{"compound": "Ca₂Ag₅Zn₂", "space_group": "P4/mmm", "system": "Ga atom occupying a Zn lattice site, 1 in 8", "method": "HSE", "substitution energy E_sub [eV]": -0.34}
{"compound": "ZrTa₃Ir₄Si₄", "space_group": "Pm", "system": "Nb atom occupying a Ta lattice site (next to 6 Ir, 5 Si and 4 Ta), 1 in 6", "method": "r²SCAN", "substitution energy E_sub [eV]": -0.19}
{"compound": "ordered MgSn₀.₅Si₀.₅As₂", "space_group": "I4̄", "system": "Ca atom occupying a Mg lattice site (site 2 of 2), 1 in 10", "method": "r²SCAN", "substitution energy E_sub [eV]": -0.55}
{"compound": "LiBC (lithium borocarbide)", "space_group": "P6₃/mmc", "system": "Ge atom occupying a B lattice site, 1 in 18", "method": "GGA-PBEsol", "substitution energy E_sub [eV]": 4.03}
{"compound": "TiCu₂Al", "space_group": "Fm3̄m", "system": "Ag atom occupying a Cu lattice site, 1 in 16", "method": "r2SCAN+rVV10", "substitution energy E_sub [eV]": 0.79}
{"compound": "β-digallium triselenide", "space_group": "Cc", "system": "Cl atom occupying a Se lattice site (site 2 of 3), 1 in 30", "method": "DFT-LDA", "remark": "doubtful: it includes the strain energy of another functional's geometry", "substitution energy E_sub [eV]": 0.59}
{"compound": "trirutile WV₂O₆", "system": "Cd atom occupying a W lattice site, 1 in 4", "method": "AM05", "remark": "doubtful: it includes the strain energy of another functional's geometry", "substitution energy E_sub [eV]": 2.19}
{"compound": "K3ScCl6", "space_group": "R-3", "system": "Ti substituting for Sc, 1 in 4", "method": "r²SCAN", "substitution energy E_sub [eV]": 2.24}
{"compound": "LaYAl₂", "space_group": "Fm3̄m", "system": "Zn atom occupying an Al lattice site, 1 in 16", "method": "DFT-LDA", "remark": "doubtful: it includes the strain energy of another functional's geometry", "substitution energy E_sub [eV]": 0.16}
{"compound": "YRe₄Si₂", "space_group": "P4₂/mnm", "system": "Ga atom occupying a Si lattice site, 1 in 8", "method": "HSE", "substitution energy E_sub [eV]": 1.26}
{"compound": "LaPtSn₂", "space_group": "P2₁/m", "system": "Al atom occupying a Sn lattice site (site 1 of 3), 1 in 16", "method": "r2SCAN+SOC", "remark": "doubtful: it includes the strain energy of another functional's geometry", "substitution energy E_sub [eV]": -0.27}
{"compound": "Y₃PdAg₂", "space_group": "P3̄m1", "system": "Pt atom occupying a Pd lattice site, 1 in 6", "method": "r²SCAN", "substitution energy E_sub [eV]": -0.95}
{"compound": "TaNb3W3Mo", "space_group": "R3m", "system": "V substituting for Ta, 1 in 4", "method": "MACE-MPA-0 (machine-learned potential)", "substitution energy E_sub [eV]": 0.14}
{"compound": "NbPd₂Al", "space_group": "P4/mmm", "system": "Ge atom occupying an Al lattice site, 1 in 8", "method": "MACE-MPA-0 (machine-learned potential)", "substitution energy E_sub [eV]": 1.31}
{"compound": "Ti₂TaMoAl₈", "space_group": "Pmm2", "system": "Zn atom occupying an Al lattice site (site 3 of 8), 1 in 16", "method": "HSE", "remark": "doubtful: it includes the strain energy of another functional's geometry", "substitution energy E_sub [eV]": 0.40}
{"compound": "ScTi₂Al₄", "space_group": "I4/mmm", "system": "Hf atom occupying a Ti lattice site, 1 in 8", "method": "PET-MAD-S 1.6 (machine-learned potential)", "substitution energy E_sub [eV]": 0.28}
{"compound": "ordered SrRhGe₀.₅Si₀.₅", "space_group": "P4mm", "system": "K atom occupying a Sr lattice site (next to 4 Rh and 4 Si), 1 in 8", "method": "SevenNet-0 (machine-learned potential)", "remark": "doubtful: it relaxed to a cell whose proportions differ from the given one's by over 8%", "substitution energy E_sub [eV]": 1.11}
{"compound": "monoclinic Ba₂BiTaO₆", "system": "Ru atom occupying a Ta lattice site, 1 in 4", "method": "r²SCAN", "substitution energy E_sub [eV]": 7.22}
{"compound": "Sc4InAlN6", "space_group": "Pmm2", "system": "C substituting for N (site 1 of 6), 1 in 24", "method": "SevenNet-0 (machine-learned potential)", "substitution energy E_sub [eV]": 2.56}
{"compound": "Heusler MnCo₂Si", "system": "Sb atom occupying a Si lattice site, 1 in 8", "method": "r²SCAN", "substitution energy E_sub [eV]": 1.75}
{"compound": "Ta₃W₄Cr", "space_group": "P4/mmm", "system": "Mo atom occupying a Cr lattice site, 1 in 4", "method": "r²SCAN", "substitution energy E_sub [eV]": -0.65}
{"compound": "Pb2ZrNbO6", "space_group": "R3m", "system": "In substituting for Pb (site 1 of 2), 1 in 8", "method": "PET-OMAD-S (machine-learned potential)", "substitution energy E_sub [eV]": -0.78}
{"compound": "PbSe₂ (lead diselenide)", "space_group": "I4/mcm", "system": "Bi atom occupying a Se lattice site, 1 in 16", "method": "optB88-vdW", "remark": "doubtful: it includes the strain energy of another functional's geometry", "substitution energy E_sub [eV]": 0.96}
{"compound": "Ba₂MgAu₃Ge₄", "space_group": "P4̄m2", "system": "Si atom occupying a Ge lattice site (site 1 of 3), 1 in 16", "method": "HSE", "substitution energy E_sub [eV]": 0.21}